Calculated properties

[TASK] Cu₂ZnIn₂S₅ (Cm): calculated bandgap = 0.88 eV
[HSE06+D3] Sb2AsS2 (C2/m), temperature: 300: lattice thermal conductivity (LTC) along the highest-LTC direction, HSE06-BTE, 300 K = 2.68 W/mK, mean lattice contribution to the thermal conductivity at room temperature with all elements monoisotopic (Boltzmann equation, HSE06) = 1.41 W/mK, proportion of heat-carrying phonon scattering due to 4-phonon interactions at room temperature (Peierls-Boltzmann equation, HSE06 hybrid functional) = 26.0 %, phonon mean free path at 50% cumulative lattice thermal conductivity at room temperature (BTE, HSE06) = 8.4 nm, BTE-calculated a-axis lattice thermal conductivity κ_L at room temperature at the HSE06 level = 0.75 W/mK, κ_ph,b (300 K, HSE06 BTE) = 2.68 W/mK